CuFrCl$_3$ (C2/c, No. 15) | DFT (r2SCAN) | maximum atom-resolved spin moment 0.582 μ_B
zircon-type VHoO$_4$(110), 5.0 Å film | DFT (PBEsol) | maximum atom-resolved spin moment 3.831 μ_B
VPtSe₃Te, sheet | DFT (r2SCAN) | maximum atom-resolved spin moment 1.299 μ_B
Ti4CrAlC2 (P-6m2), (11-20) surface, 7.5 Å film | DFT (r2SCAN) (remark: doubtful: the cells may be in different spin or electronic states, so their differences needn't come from the stated change) | maximum atom-resolved spin moment 3.408 μ_B